DFT results

formula & system & method & remark & result \\
\hline
ZB InP & V_P-S_P pair, charge +1, spin 1/2, about C1 symmetry, nucleus: P with 4 In at 2.54 to 2.56 Å, 2.56 Å from the atom with the most spin & HSE06 & this charge is never the stable one; the isotropic part lacks core polarization & ³¹P Fermi contact hyperfine constant 132 MHz; b(³¹P) (A∥ = a + 2b) 23.5 MHz \\
acidic Ge–Si hydrolysis (cluster: Ge(SiH₃)₃-SiH₃, model for: SiGe, etchant: aq. H₃O⁺) & dissociative reaction path, 1 M etchant, 3 added explicit waters & r2SCAN-D4/SMD//B3LYP-D4 & this method missed its lab check & G(reactant complex) − G(separated reactants) at 25 °C 35.2 kJ/mol; Gibbs energy of the first transition state relative to the separated reactants (Ge-Si breaks and 2 H transfers, 25 °C) 200.6 kJ/mol; relative Gibbs free energy of the intermediate at 25 °C (bond broken and not replaced, separated reactants = 0) 169.4 kJ/mol; ΔG_TS2 relative to the free reactants (Ge-O bond forming, T = 25 °C) 191.4 kJ/mol; ΔG of the product complex vs. separated reactants (25 °C) 65.0 kJ/mol \\
Pca2_1 HfO₂ (011) slab in vacuum (8 cation layers) & polar axis along c, 1×2 cell, OH⁻ added to the positive face and H⁺ to the negative face, 1 of each per 74 Å² cell & r2SCAN on r2SCAN+rVV10 geometries & not checked against measurements; sensitive to the arrangement of H & E_vac(P+ face) − E_vac(P− face) -0.39 eV \\
non-crystalline Ga-Zn oxide of metal composition Ga:Zn = 2:1 & Ga atom (bonded to 4 O at 1.80 to 1.91 Å), defect-free quenched configuration #6 & LAK on r2SCAN geometries & such values missed their lab check; a learned potential made the glass & gallium-71 quadrupolar coupling C_Q 18.4 MHz \\
EtSH adsorbed on AlN(10-10), with one F on each top Al and one H on each top N & 1.08 intact molecules per nm² & ωB97M-V//r2SCAN+rVV10 & not checked against measurements & adsorption energy, defined as E(adsorbate/surface) − E(surface) − E(free adsorbate) -0.68 eV \\
bare, siloxane-bridged (0001) surface of α-quartz SiO₂ & reaction ZrCp(NMe2)3 → Zr(C5H5)(NMe2)2* + NMe2* (dissociative adsorption), periodic cell with a 1.44 nm² cross section & rev-vdW-DF2//r2SCAN+rVV10 & r2SCAN+rVV10 missed its lab check on barriers; may be largely strain; the saddle may be that of another motion & forward barrier from the adsorbed state 2.80 eV; barrier height measured from the separated reactants 2.17 eV; effective activation barrier E_eff (maximum height of any state above any preceding state) 2.80 eV \\
the reaction CCH2CH2CCCHCHC* → CCH2CH2C* + CCHCHC* on Ir(111) precovered with 3.9 N per nm² & 1.03 nm² cell & optB88-vdW//rev-vdW-DF2 & not checked against measurements & surface reaction energy ΔE, each adsorbate in its own cell 0.28 eV \\
[In(H₃SiO₄)₂(H₂O)₅]⁺ cation in water & pentagonal bipyramidal, singlet, ligand bound by 2 O, protonated at O ×6; ligand, in any protonation state: silicate & B3LYP-D4/C-PCM with no outer waters & - & highest vibrational wavenumber in the harmonic approximation 3827 cm⁻¹ \\